Computed values

Formula  Symmetry  Case  Functional  Remark  Result
loss of a neutral Cl atom from gaseous WCl⁻ to give W⁻  -  -  ωB97M-V//ωB97X-D3(BJ)  not checked against measurements; includes a large, rough spin-orbit shift  D(0 K) 4.91 eV
gaseous C3H6  -  name: propene  ωB97X-D3(BJ)  -  zero-point energy 2.184 eV
intact O2 molecule in the interstitial space of amorphous In–Ga–Zn oxide (In/Ga/Zn = 2/1/2)  -  averaged over void-adjacent sites  DD-PBE0  a learned potential made the glass; not checked against measurements, and a related check on crystals missed  defect correlation energy U_eff 0.31 eV
the head-to-tail 90° domain wall on (101) in polar orthorhombic (Pca21) Hf0.5Zr0.5O2  -  a twin that exchanges a and c, by the operation (c,b,a), cations ordered in planes that alternate along b  HSE06 on r2SCAN+rVV10 geometries  not checked against measurements  domain-wall energy 382 mJ/m²; domain-wall migration barrier for a one-step shift of the whole wall, with O staying in its cation tetrahedron 131.5 mJ/m²
a-InGaZnO4 cooled at a rate of 270 × 10¹² K/s  -  O atom (bonded to 1 Ga and 3 Zn; 3.98 Å from the defect) at interstitial H (charge -1; as H on metal; nearest metals Zn at 1.7 Å, In at 1.9 Å, Ga at 2.9 Å, In at 3.1 Å and Ga at 3.5 Å)  r2SCAN  such values missed their lab check; a learned potential made the glass; usually not the lowest form at this charge; includes a lasting rearrangement of the glass  ¹⁷O quadrupolar coupling constant C_Q -3.22 MHz; asymmetry η_Q of the quadrupole coupling tensor 0.38
gaseous Co(SiH3)(CO)  -  name: carbonyl(silyl)cobalt  ωB97M-V//ωB97X-D3(BJ)  -  multiplicity of the electronic ground state 3
bare (110) face of tungsten  -  reaction Mo(CO)6 → Mo(CO)5* + CO* at a full inhibitor layer of 1-hexyne (bound by BuCCH → C6H9* + ½ H2; 5.4 per nm²), lateral cell area: 1.48 nm²  optB88-vdW//r2SCAN+rVV10  not checked against measurements; from a constrained structure, not a true saddle  E_TS relative to the separated reactants 4.40 eV; activation barrier relative to the adsorbed state 5.00 eV; TS energy on the inhibited surface relative to that on the uninhibited surface, each at its best site 8.91 eV
vacancy-compensated Sc-doped Pca2₁ Hf0.5Zr0.5O2, Sc on 6.25% of cation sites and vacancies on 1.56% of O sites  -  coherently strained (001) film, +2% biaxial, disorder represented by one Hf15Zr15Sc2O63 quasirandom cell, single ferroelectric domain, 1-axis long, 3-axis parallel to the fluorite-referenced polarization  r2SCAN  not checked against measurements  C44 79 GPa; C55 59 GPa; C66 93 GPa
vacancy-compensated Ba-doped Pca2₁ HfO2, Ba on 3.12% of cation sites and vacancies on 1.56% of O sites  -  coherently strained (111) film, +3% biaxial, disorder represented by one Hf31BaO63 quasirandom cell, single ferroelectric domain, 1-axis long, 3-axis parallel to the fluorite-referenced polarization  r2SCAN+rVV10  not checked against measurements  e31 -4.40 C/m2; e32 -2.51 C/m2; e15 -0.72 C/m2; e24 0.35 C/m2
gas-phase reaction CH3CH(OH)CH2NCH2 → CH2CHCH2NCH2 + H2O  -  -  optB88-vdW//PBE0-D3(BJ)  the same calculation in ωB97M-V missed its lab check on main-group barriers  transition-state enthalpy relative to reactants at 298 K, one step 240.9 kJ mol⁻¹
low-k organosilicate glass (SiCOH) with a 1:1 CH3:Si ratio (Si22C22O33H66 supercell)  -  reaction Si-O + HBr → Si-Br + H-O of one molecule with one Si-O bond, at one 1.64 Å bond picked for a low transition state, with the attacked Si bonded to O at 1.61, O at 1.64, O at 1.64 and C at 1.84 Å, and the leaving O to 2 Si at an angle of 127° to the bond  r2SCAN on r2SCAN+rVV10 geometries  the same calculation in r2SCAN+rVV10 missed its lab check on reaction energies; the glass is a bond-switching model  reaction energy relative to the gas-phase molecule and the pristine glass (negative = exothermic) 0.48 eV
an O vacancy with added F near the interface of amorphous Al2O3 on amorphous InGaZnO4  -  1.2 Å into the amorphous Al2O3 from interface 1  HSE06  one site in one model  total spin magnetic moment (q = +1) 0.00 μ_B; F–Al bond length, the shortest bond of the F atom, in charge state +1 1.812 angstrom; IAO charge on the fluorine atom (q = +1) -0.48 e
neutral Be atom interacting with a neutral Cl atom in vacuum  -  head-on approach along the lowest potential curve found, at the stated c.m. energy  scalar-relativistic CCSD(T)  not checked against measurements  minimum internuclear distance at a collision energy of 1 eV 1.322 angstrom; minimum internuclear distance at a collision energy of 3 eV 1.264 angstrom; minimum internuclear distance at a collision energy of 10 eV 1.133 angstrom; minimum internuclear distance at a collision energy of 30 eV 0.943 angstrom; minimum internuclear distance at a collision energy of 100 eV 0.659 angstrom; minimum internuclear distance at a collision energy of 300 eV 0.4415 angstrom
InCl + AsH3 dissociation channel of the isolated InCl(AsH3) molecule  -  -  ωB97M-V//ωB97X-D3(BJ)  not checked against measurements  bond strength (BDE, 0 K) 0.14 eV
Ge(100)-2×1 saturated with one OH and one H per dimer (OH groups aligned on one side of the row)  -  gain peak (mostly the Ge-H stretch of GeH bonded to three Ge) in the infrared difference spectrum (after less before, reacting groups only, field normal to the surface, 20 cm-1 line width) of the step O-H* + MoO2Cl2 → O-MoO2Cl* + HCl, lateral cell size 1.3 nm²  r2SCAN+rVV10  not checked against measurements; this method's intensities are noisy on Si and Ge, and weak ones by twofold or more; the product may have lower forms  per-cell gain in infrared absorption intensity, given as that of one equally tall line 4.4 km/mol
H_i in a-In-Ga-O (In:Ga = 3:1)  -  site average  HISS + transition-state theory with r2SCAN prefactors  a learned potential made the glass; not checked against measurements  log10(rate/s⁻¹) at T = 100 °C, Grotthuss-type proton hop from O to O with the lowest barrier, charge +1 5.6; log10(rate/s⁻¹) at T = 250 °C, Grotthuss-type proton hop from O to O with the lowest barrier, charge +1 7.3; log10(rate/s⁻¹) at T = 400 °C, Grotthuss-type proton hop from O to O with the lowest barrier, charge +1 8.6
Ru  P63/mmc  in compression along [2-1-10], other stresses relaxed  r2SCAN  past the first instability in r2SCAN  shortest interatomic distance d(Ru–Ru) at the highest stress for pairs that were neighbours before straining 2.29 angstrom; length of the longest original Ru–Ru bond at the stress maximum 2.74 angstrom
bare (110) face of molybdenum  -  reaction MoO2Cl2 → MoO2Cl* + Cl* at a full inhibitor layer of butylphosphonic acid (bound by BuPO3H2 → PC4H10O3* + ½ H2; 5.9 per nm²), less one molecule per cell,, in-plane cell area 1.54 nm², pressure of the gas 10 Pa  transition-state theory on rev-vdW-DF2//r2SCAN+rVV10  not checked against measurements; from a constrained structure, not a true saddle; its electronic state is in doubt; other bonds change too; the adsorbed precursor is ionized, so this holds only at about one per cell; the product can fall back, so it assumes a further step that takes 1 s; the reference layer relaxed to a lower form; the top may be a constrained point on the way into the layer; with estimated vibrations  log₁₀ of the net reaction rate per surface site (s⁻¹) at 250 °C, side reactions ignored -10.0; log₁₀ of the net reaction rate per surface site (s⁻¹) at 400 °C, side reactions ignored -8.7; log₁₀ of the net reaction rate per surface site (s⁻¹) at 550 °C, side reactions ignored -9.6
amorphous Ta2O5 with 4.7 OH/nm²  -  reaction O-H* + Ru(EtCp)2 → O-Ru(EtCp)* + EtCpH (Ru(EtCp)2 = bis(ethylcyclopentadienyl)ruthenium) at a full inhibitor layer of bis(dimethylamino)dimethylsilane (bound by SiMe2(NMe2)2 + H* → SiC4H12N* + C2H7N; 3.1 per nm²), less one molecule per cell,, in-plane cell area 1.27 nm², pressure of the gas 10 Pa  transition-state theory on HSE06-D3(BJ)//r2SCAN+rVV10  not checked against measurements; one patch of a glass that a learned potential made; the slab has a lower form; with estimated vibrations  Arrhenius activation energy for desorption of the gaseous product at 250 °C 0.98 eV; log10 of the desorption rate constant of the gaseous product in s⁻¹ at 250 °C 10.2
Ga_W point defect in suspended monolayer 2H-WS2  -  -  HSE06  such sites, shapes and spins missed their lab check  N_↑ − N_↓ (q = -2) 1 μ_B; nearest-neighbor distance of the Ga atom (to S) in the -2 charge state 2.38 angstrom; Bader charge of the Ga atom in charge state -2 1.41 e
gas-phase reaction BH2Br → BH2 + Br  -  -  r2SCAN-D4//PBE0-D3(BJ)  not checked against measurements  DH_298 (bond dissociation enthalpy) 437.9 kJ mol⁻¹
vacancy-compensated Ca-doped Pca2₁ HfO2, Ca on 3.12% of cation sites and vacancies on 1.56% of O sites  -  coherently strained (001) film, 0% biaxial, disorder represented by one Hf31CaO63 quasirandom cell, single ferroelectric domain, 1-axis long, 3-axis parallel to the fluorite-referenced polarization  r2SCAN+rVV10  not checked against measurements  e33 -1.30 C/m2; e31 -1.35 C/m2; e32 -1.43 C/m2; e15 -0.20 C/m2; e24 0.58 C/m2
pristine NiAl (110) facet  -  surface Al atom (bonded to 6 Ni and 3 Al, and to O of the adsorbate; 0.1 Å above the adsorbate-free surface's top heavy atom; one of 3 alike) beside reacted O3 (split into 3 × O (on Al and Ni)), surface coverage 1.08 nm⁻²  PBEsol ΔSCF on r2SCAN+rVV10 geometries  its lab check passed, but had no case like this; its calibration, in a metal, may not carry over; other products may be lower  Al 2p3/2 core-level binding energy relative to E_F (calibrated against one experimental peak) 72.73 eV
Ge-substituted IrSi(011) (Si-terminated, one Si → Ge, site depth 4.5 Å)  -  indices refer to a cell with b < a < c  r2SCAN+rVV10 on rescaled rev-vdW-DF2 geometries  the same calculation in rev-vdW-DF2 missed its lab check on pure metals  E_f(Ge_Si) with respect to solid Ge and Si 0.85 eV
reactant complex of the gas-phase reaction Zr(N(CH3)2)4 + Si(OH)(NH2)3 → Zr(OSi(NH2)3)(N(CH3)2)3 + HN(CH3)2  -  singlet; second reactant: a molecular model of a silanol on nitride; surface modeled: silicon nitride  ωB97M-V//ωB97X-D3(BJ)  not checked against measurements  ΔH_298 with respect to the isolated reactants -68.5 kJ mol⁻¹
uncovered Pt(111) substrate  -  one impact of a neutral 6.8 eV Xe atom, 45° off normal, 0 K slab, initial line of flight 1.71 and 0.47 Å from two Pt atoms of the top layer, depth z positive into the slab from the outermost host atom  r2SCAN molecular dynamics  one trajectory, not a mean  potential energy gain after 1.3 fs -0.06 eV; potential energy gain after 24 fs -0.10 eV; potential energy gain after 44.4 fs -0.11 eV; potential energy gain after 64.9 fs -0.02 eV; potential energy gain after 85.6 fs 0.37 eV; potential energy gain after 107.8 fs 1.88 eV
Ti(CH3CH(CH3)O)(CH3C(CH3)O) adsorbed on Si-terminated C49-TiSi2(021) (axes a < c < b)  -  -  RPBE//rev-vdW-DF2  the same calculation in rev-vdW-DF2 missed its lab check; the surface itself rearranges  formation energy w.r.t. Ti(s) + CH4(g) + H2O(g) + H2(g) 2.86 eV
La-substituted SrTiO3 perovskite (2 La replacing Sr, 1 Sr vacancy, 8-f.u. cell)  -  lowest-energy configuration found, relaxed to zero stress, space group P-4m2  r2SCAN+rVV10  not checked against measurements  fractional contribution of oxygen to the valence band edge 0.98; fraction of Ti character at the bottom of the conduction band 0.93; fraction of O character at the bottom of the conduction band 0.05
gaseous tricarbonyl(1,3-cyclohexadiene)ruthenium (Ru(chd)(CO)3)  -  O atom (bonded to C; one of 3 alike), isolated molecule  r2SCAN on r2SCAN+rVV10 geometries  -  O Bader charge (ground state) -1.15 e; Bader charge on core-ionised O, counting the hole's positive charge -0.68 e
a-InGaZnO (In:Ga:Zn = 1:4:1)  -  O atom (bonded to 1 In, 1 Ga and 2 Zn; 3.54 Å from the defect) at an O vacancy (charge +2; the missing O was bonded to 3 Ga; nearest metals Ga at 2.0 Å, Ga at 2.1 Å, Ga at 2.2 Å, Ga at 2.9 Å and Ga at 3.5 Å)  LAK on r2SCAN geometries  such values missed their lab check; a learned potential made the glass; includes a lasting rearrangement of the glass  ¹⁷O quadrupolar coupling constant C_Q -1.97 MHz
the gas-phase dissociative ionization e⁻ + GeCl(OEt) → Ge(OEt)⁺ + Cl + 2 e⁻  -  -  ωB97M-V//ωB97X-D3(BJ)  not checked against measurements  minimum energy thermochemically required for the reaction at 0 K 10.64 eV
amorphous Al2O3 with 7.2 OH per nm²  -  Mo(CO)6 adsorbed on a full inhibitor layer of 2,2,6,6-tetramethyl-3,5-heptanedione (enol) (bound by Hthd + OH* → C11H19O2* + H2O; 1.8 per nm²), less one molecule per cell,, 1.11 nm² cell, gas at 10 Pa  transition-state theory on r2SCAN+rVV10  not checked against measurements; one patch of a glass that a learned potential made; the slab has a lower form; with estimated vibrations  log10 of the fractional coverage of physisorbed or chemisorbed intact molecules in equilibrium with the gas at 250 °C, not counting reactions -6.1